Y6MgSe8 (Fm-3m, no. 225)
functional: r2SCAN+rVV10
average Bader charge of Y: 1.78 e
average Bader charge of Mg: 1.69 e
average Bader charge of Se: -1.55 e

Ca7HfN6 (Ibam, no. 72)
functional: DFT (r2SCAN)
average Bader charge of Ca: 1.41 e
average Bader charge of Hf: 2.10 e
average Bader charge of N: -2.00 e

CrPd5Cu2 (Pbam, no. 55)
functional: DFT (r2SCAN)
average Bader charge of Cr: 1.01 e
average Bader charge of Pd: -0.29 e
average Bader charge of Cu: 0.22 e

Mg5CuGa4 (P4/mmm)
functional: DFT (r2SCAN)
average Bader charge of Mg: 1.54 e
average Bader charge of Cu: -1.71 e
average Bader charge of Ga: -1.50 e

VWMo (Amm2)
functional: DFT (r2SCAN)
average Bader charge of V: 0.73 e
average Bader charge of W: -0.49 e
average Bader charge of Mo: -0.24 e

Pd4AuBi2 (C2/m)
functional: DFT (r2SCAN)
average Bader charge of Pd: -0.21 e
average Bader charge of Au: -0.35 e
average Bader charge of Bi: 0.60 e

Ba2GaAsN (P21/m, no. 11)
functional: r2SCAN+rVV10
average Bader charge of Ba: 1.27 e
average Bader charge of Ga: 0.41 e
average Bader charge of As: -1.26 e
average Bader charge of N: -1.69 e

LuYO3 (P63/mmc)
functional: DFT (r2SCAN)
average Bader charge of Lu: 2.14 e
average Bader charge of Y: 2.26 e
average Bader charge of O: -1.46 e